At the harmonic transition-state theory on rev-vdW-DF2 level, the reaction Co(acac)3* → Co(CH3C(O)CHC(CH2)O)(acac)2* + H* on Co/Si-terminated CoSi(100) precovered with 1.9 N(CH3)2 per nm² (1.56 nm² cell, acac: acetylacetonate) (remark: this method missed its lab check on clean surfaces' barriers; any barrier to entering the layer is left out; may be too fast, as any rise to the separated fragments isn't counted) shows a log10 of the reaction probability per collision from the gas (300 °C, if the layer doesn't block it) of -2.6.

According to harmonic transition-state theory on RPBE//rev-vdW-DF2, the reaction Co(iPr-amd)2* → Co(CH3CH(CH3)NC(CH2)NCH(CH3)CH3)(iPr-amd)* + H* on Si-terminated CoSi2(111) precovered with 4.0 I per nm² (1.49 nm² cell, iPr-amd: N,N'-diisopropylacetamidinate) (remark: any barrier to entering the layer is left out; may be too fast, as any rise to the separated fragments isn't counted; may be bound too weakly, as this method favours another spin) has a log10 of the reaction probability per collision from the gas (300 °C, if the layer doesn't block it) of -35.1.